Simulation summary

hybrid DFT (HSE06) predicts that Tl$_2$Ag$_2$NpS$_4$ (C2/m) has a theoretical smallest valence-to-conduction band separation at the same k-point of 2.05 eV.

DFT (r2SCAN) predicts that Zr2NiSi2 (C2/m) has a second-order elastic constant C$_{46}$ of 12.4 GPa.

r2SCAN+rVV10 predicts that La$_6$Sb$_2$AsSe$_3$ (C2/m) (remark: metallic, and in good metals electrons carry most of the heat) has a B/G of 1.79, a longitudinal sound velocity of 4.32 km s⁻¹, a transverse elastic wave velocity v$_t$ of 2.45 km s⁻¹, a mean acoustic wave velocity of 2.72 km s⁻¹, a T$_{Debye}$ of 259 K and a lower limit of lattice thermal conductivity of 0.52 W/(m K).

r2SCAN+U gives MnIn$_2$OsO$_8$ (Cmmm) an In NQCC (absolute value) of 127 MHz and a highest-frequency In NQR line of 20.5 MHz.

hybrid DFT (HSE06) predicts that BaAc$_2$MnS$_5$ (I4/mcm) has a theoretical VBM–CBM gap of 2.61 eV.

DFT (r2SCAN) gives Y2Co2SnSiC (Cm) a magnitude of m$_s$(Co) with SOC of 0.73 Bohr magnetons.

DFT (r2SCAN) predicts that TiNbFeCo (F$\bar{4}$3m) has a real dielectric function ε$_1$(633 nm) of 8.6 and an ε$_2$ at 633 nm of 26.

DFT (r2SCAN) predicts that Zr$_2$TaNi (P4/mmm) has an imaginary dielectric function ε$_2$ (interband only) at 0.5 eV of 76, an imaginary dielectric function ε$_2$ (interband only) at 0.75 eV of 67, an imaginary dielectric function ε$_2$ (interband only) at 1 eV of 53, an imaginary dielectric function ε$_2$ (interband only) at 1.25 eV of 51, an imaginary dielectric function ε$_2$ (interband only) at 1.5 eV of 45 and an imaginary dielectric function ε$_2$ (interband only) at 2 eV of 27.

r2SCAN+rVV10 predicts that C$_{15}$H$_{16}$INO (P$\bar{1}$) has an average Bader volume of C of 10.4 Å^3, an average Bader volume of H of 6.3 Å^3, an average Bader volume of O of 14.5 Å^3, an average Bader volume of N of 10.5 Å^3 and an average Bader volume of I of 57.3 Å^3.

r2SCAN+U gives La$_5$CoRe$_3$O$_{16}$ (P$\bar{1}$) a mean Bader charge on lanthanum atoms of 2.20 e, a mean Bader charge on cobalt atoms of 1.40 e, a mean Bader charge on rhenium atoms of 2.44 e and a mean Bader charge on oxygen atoms of -1.23 e.

DFT (r2SCAN) gives CaBi$_2$TiO$_6$ (R3) a splitting of the top two valence bands of 0.12 eV.

r2SCAN+rVV10 gives C$_{11}$H$_{15}$BF$_2$ (P$\bar{1}$) a F 2p orbital occupancy per atom of 5.5 and a mean energy of the filled fluorine 2p states measured from the valence band edge of -6.71 eV.